Calculated properties

Compound, Space group, Case, Functional, Remark, Result
gas-phase addition reaction of MoOCl₃ with Si₂H₆ giving Mo(SiH₃O)(SiH₃)Cl₃, -, -, ωB97M-V//ωB97X-D3(BJ) (ωB97X-V for some structures), not checked against measurements, "activation enthalpy at 298 K (from separated reactants, doublet path) 68.6 kJ/mol"
the reaction CH3OH* → CH2OH* + H* on Ir(211) precovered with 1.8 CH2CHCH2 per nm², -, 1.09 nm² cell, optB88-vdW//rev-vdW-DF2, the same calculation in rev-vdW-DF2 missed its lab check on clean surfaces' barriers, "activation barrier from the adsorbed reactant 0.61 eV; reverse activation barrier from the separately adsorbed products 1.29 eV; energy of the transition state less that on the clean surface, both relative to the gas 0.20 eV"
"aqueous cleavage of the Si-Ge bond of Si(OH)2-Ge on an edge of a ten-atom cage cut from silicon and capped with H, as on a (100) face, with Si elsewhere (a cluster model of SiGe) by OH⁻", -, "3 further explicit waters, etchant at 1 mol/L, associative path", LC-ωPBE-D3(BJ)/SMD//B3LYP-D4, "this method missed its lab check; in ωB97M-V/SMD it lies below a neighboring minimum, so is no barrier from that side", "Gibbs energy of the second transition state relative to the separated reactants (Si-Ge breaks, 25 °C) 15.1 kJ/mol"
pristine Ta(110), -, "C atom (in CH3; bonded to 3 H, and to 3 Ta of the surface) of reacted Pt(MeCp)Me3 (split into C8H13Pt (on Ta) and CH3 (on Ta)), coverage 0.81 per nm²", r²SCAN+rVV10, other products may be lower, shortest bond length C-H 1.11 Å; longest bond length C-H 1.12 Å; shortest bond length C-Ta (to the surface) 2.34 Å; longest bond length C-Ta (to the surface) 2.49 Å; height above the adsorbate-free surface's top heavy atom 1.8 Å
"hydroxylated α-Al2O3(0001), with 15.3 bridging OH per nm²", -, "C atom (in a molecule with no bond to the surface; bonded to 3 H and O) of intact adsorbed SiMe3(OMe), coverage 0.73 per nm²", PBEsol ΔSCF on r²SCAN+rVV10 geometries, "its lab check passed, but had no case like this", "core-level C 1s binding energy (from the vacuum level of the adsorbate-free surface, calibrated to one measured line) 291.07 eV"
"F-substituted cubic SrTiO₃ (Pm-3m) ([F] = 1.0×10²¹ cm⁻³, 2.08% of O sites)", -, "periodic array of neutral dopants, at the undoped r2SCAN lattice, no spin-orbit coupling", TASK on r²SCAN geometries, not checked against measurements; forms that distort the whole host were lower, shift of the valence band edge on doping (aligned at the host's cores) -0.063 eV; spectral weight kept by the valence band edge 97 %; share of the valence band edge on F 0.1 %; shift of the conduction band edge on doping (aligned at the host's cores) 0.087 eV; spectral weight kept by the conduction band edge 99 %; share of the conduction band edge on F 0.0 %
reactant complex of the gas-phase oxidative addition MoHCp(CO)2 + CH3CH2I → MoH(C2H5)CpI(CO)2, -, singlet, r²SCAN-D4//ωB97X-D3(BJ), not checked against measurements, enthalpy at 298 K relative to the separated reactants -106.4 kJ/mol
cubic Y2O3, Ia-3, "Ge on Y's site next to interstitial O, charge +2, spin 1/2, on the Y site with 6 O at a mean 2.28 Å, about C1 symmetry, nucleus: Y with 6 O at 2.20 to 2.46 Å, 2.35 Å from the atom with the most spin", HSE06, -, net spin on the atom (in its Voronoi cell) -0.005 electrons; net s spin on the atom (in its PAW sphere) -0.001 electrons; net p spin on the atom (in its PAW sphere) -0.004 electrons; net d spin on the atom (in its PAW sphere) -0.005 electrons; net f spin on the atom (in its PAW sphere) 0.001 electrons
SiO2 on Si0.5Ge0.5(001) strained to Si, -, "Si dangling bond (backed by two Si and one Ge, a centre of the Pb family) near the interface, 0.9 Å into the Si0.5Ge0.5 from interface 1, total charge 0, reaction: Si• + NH3 → Si-NH2 + H", r²SCAN + transition-state theory with a kT/h prefactor, "one path at one site in one model; the bonds that change differ from those named; the released atom ends up bonded, not free; may include a change elsewhere in the stack; the products have a lower arrangement; not checked against measurements", log10 of the zero-point-corrected reverse rate per second (at 125 °C) 6.7; log10 of the zero-point-corrected reverse rate per second (at 400 °C) 9.5
SiH₂I adsorbed on Co-precovered (5.4 nm⁻²) Si-terminated CoSi₂(111), -, 1.12 nm² cell, optB88-vdW//rev-vdW-DF2, the same calculation in rev-vdW-DF2 missed its lab check on clean surfaces, "formation energy (against SiH4(g), HI(g) and H2(g)) -3.34 eV; change in adsorption energy from the clean surface (positive if weaker) -1.57 eV"
C, Fd-3m, "Ge on C's site at the 90° Shockley partial, Burgers vector 1/6⟨112⟩, line along ⟨110⟩, glide plane (111), core structure: glide set, with the double-period reconstruction, one defect per 10.1 Å of line", HSE06 on r²SCAN geometries, not checked against measurements, "most stable charge state (at the core, Fermi level at mid-gap) 0.00 e; most stable charge state (in the bulk, Fermi level at mid-gap) 0.00 e; transition level above the bulk valence band (0/-1, at the core) 4.32 eV; transition level above the bulk valence band (-1/-2, at the core) 4.61 eV"
Co, P6₃/mmc, "yttrium solute on a cobalt site at an edge ⟨a⟩ dislocation on the basal plane, Burgers vector 1/3⟨11-20⟩, line along ⟨1-100⟩, glide plane (0001), one defect per 8.7 Å of line", RPBE, -, distance from Y to its nearest atom (in the bulk) 2.66 Å; Löwdin charge of Y (in the bulk) -0.61 e; Hirshfeld moment of Y (in the bulk) 0.27 μB
"SiF4 adsorbed on fluorinated rutile SnO2(110), with 4.7 terminal F and 4.7 bridging F per nm²", -, "coverage 0.78 per nm², intact", r²SCAN+rVV10, -, shortest nonbonded distance from adsorbate Si to surface F 2.81 Å; largest change in Si-F bond length on adsorption 0.008 Å
clean TiO₂-terminated (001) surface of tetragonal SrTiO₃, -, "etch step *TiF3 + HF(g) → *TiF3-F + H (on 1 O), where F is shared with Ti, Sr and Sr (HF splitting its H-F bond; once the site has reacted with 3 HF), 1.21 nm² cell", HSE06-D3(BJ)//r²SCAN+rVV10, not checked against measurements, activation barrier (from an intermediate) 0.60 eV; transition-state energy (relative to the separated reactants) -0.52 eV
"hydroxylated α-cristobalite SiO₂(101) (single silanols, 4.9 OH/nm²)", -, "reaction O-InMe2* + H2O2 → O-InMe(OMe)* + H2O (oxidant's insertion; following O-H* + InMe3 → O-InMe2* + CH4; the grafted In is bonded to one O and one OH of the surface), 1.63 nm² cell", HSE06-D3(BJ)//r²SCAN+rVV10 with a CCSD(T) cluster correction, "not checked against measurements; a higher saddle may lie on the way; other bonds change too; the path ends above the lowest product, and the step's own rise may be far lower", "overall barrier (largest rise from any state to a later one, desorption included) 1.55 eV"
the aqueous cleavage of the Si-O bond of Si(OH)2F-OSi(OH)3 (a cluster model of SiO2) by HF, -, "2 further explicit waters, etchant at 1 mol/L, associative path", ωB97M-V/SMD//B3LYP-D4, this method missed its lab check, "Gibbs energy of the reactant complex relative to the separated reactants (25 °C) 16.7 kJ/mol; Gibbs energy of the first transition state relative to the separated reactants (Si-F forms and H transfer, 25 °C) 42.1 kJ/mol; Gibbs energy of the first intermediate relative to the separated reactants (adduct, 25 °C) 28.8 kJ/mol; Gibbs energy of the second transition state relative to the separated reactants (H transfer, 25 °C) 38.6 kJ/mol; Gibbs energy of the second intermediate relative to the separated reactants (adduct, 25 °C) 31.4 kJ/mol; Gibbs energy of the third transition state relative to the separated reactants (Si-O breaks, 25 °C) 36.5 kJ/mol"